The recoil ejection of SiH2 from the surface of Si(111), with one H on each top Si atom, then modified (added H: 10.4 per nm²) (entire SiH2 fragment knocked perpendicularly away from the surface, initially held by 2 Si–Si bonds with its Si atom 1.48 Å lower than the highest atom, lateral cell area 1.15 nm², 0 K) was studied in r²SCAN, where its mean length of its Si-Si bonds to the surface (before the kick) equals 2.34 Å, its mean Si-H bond length within the group (before the kick) equals 1.49 Å and its Σq_Bader of the group before the kick equals 0.12 e.